Task: estimate the MACE-MPA-0 (machine-learned potential) result for rubidium hexafluoroarsenate(V) (RbAsF6) [R-3, #148] (-0.8% uniaxial strain along [0001]).
Answer: mean atomic volume 18.1 Å³ per atom

Task: estimate the MACE-MPA-0 (machine-learned potential) result for FeNi2Rh [Pmm2, #25].
Answer: Voigt–Reuss–Hill shear modulus 97.48 GPa, Young's modulus (Voigt–Reuss–Hill average) 252.6 GPa, Poisson's ratio (Hill) 0.296, longitudinal wave velocity of the polycrystalline aggregate 5.976 km s⁻¹, polycrystalline transverse sound velocity 3.219 km s⁻¹ and θ_D^el 464.9 K